With HSE12, we obtain for hexagonal Ti6CuGa2 (space group P-62m) an atomic volume of 16 Å3/atom. Calculations on a neutral Zn-on-Sn antisite in ZnSnSiO5 (space group Amm2) (48-atom cell, from the pure elements) with WC (remark: doubtful: it includes the strain energy of another functional's geometry) yield an E_f of 2.0 eV. Calculations on a neutral selenium vacancy defect (Vac_{Se}) (site 1 of 5) in triclinic In5Ga3Te3Se5 (space group P1) (32-atom host supercell) with r2SCAN+D3(BJ) yield an average displacement of first-nearest-neighbor atoms away from the defect site of -0.166 Å and a maximum atomic displacement in the host lattice of 0.589 Å. With SevenNet-l3i5 (machine-learned potential), we obtain for Cs2CaClI3 (space group Immm) (remark: without LO-TO splitting) a maximum zone-center phonon frequency (no LO-TO splitting) of 230 cm^-1. With r2SCAN, we obtain for neutral interstitial hydrogen (H_{i}) in tetragonal TiTa5Pt2 (space group P-4m2) (32-atom host supercell) a mean density of states in a window of roughly ±0.4 eV centred on EF of 0.781 states/eV per atom. Calculations on Se substituting for S (site 1 of 3) in La3MnGaS7 (space group P63) (1 in 14) with r2SCAN+rVV10 (remark: not the ground state) yield a calculated widest DOS gap near the Fermi level EF of 1.391 eV and a calculated highest occupied to lowest unoccupied eigenvalue gap of 1.391 eV. With r2SCAN, we obtain for a neutral platinum vacancy defect (Vac_{Pt}) (4-fold site) in tetragonal Ca2RhPt3Ga4 (space group P-4m2) (relative to the pure elements, supercell of 30 atoms) an E_f of 2.2 eV. With vdW-DF-cx, we obtain for the (100) tetragonal LaNi2SnP surface (space group P4/nmm) (4.3 Å thin film) (remark: doubtful: it includes the strain energy of another functional's geometry) a surface energy of 1.4 J/m².